DFT results

1. CdI2-type MgCl₂: MACE-MPA-0 (machine-learned potential) (remark: doubtful: it includes the strain energy of another functional's geometry) formation energy -1.97 eV per atom [experiment: MgCl2 (chloromagnesite, R-3m): formation enthalpy = -153.28 kcal/mol]
2. MgZnO2 (Pmn21), (100) surface, 9.9 Å film: HSE06@PBE electron affinity 3.47 eV
3. ordered Sn₀.₃₇₅Si₀.₁₂₅Ge₀.₅ (Cm, monoclinic), neutral oxygen at an interstitial site, under -0.5% of biaxial strain in the (11-20) plane (on the ordered crystal's own axes), 32-atom cell, from the pure elements: PBE formation energy -2.37 eV
4. ordered Hf₀.₇₅Zr₀.₂₅Se₁.₅S₀.₅, 2D sheet: r²SCAN mean distance to the nearest neighbour 2.618 Å, height between the outermost atoms 3.231 Å, lattice constant a 3.746 Å, lattice constant b 12.96 Å, mean distance from S to its 3 nearest neighbours 2.541 Å, mean distance from Se to its 3 nearest neighbours 2.679 Å
5. ordered In₀.₂Ga₀.₄Al₀.₄As (Cm, monoclinic): PET-MAD-S 1.6 (machine-learned potential) formation energy -0.49 eV per atom
6. WGe₂ (001) surface (I4/mmm, tetragonal), 12.3 Å film: PBE density of states within about 0.2 eV of the Fermi level 0.703 states/eV per atom
7. SrRh₂ (Fd3̄m, cubic), neutral strontium vacancy, 24-atom cell, Sr-rich: optB88-vdW (remark: doubtful: it includes the strain energy of another functional's geometry) formation energy 2.63 eV
8. VTaC₂ (P4/mmm, tetragonal): r²SCAN lattice constant a 3.067 Å, lattice constant c 4.326 Å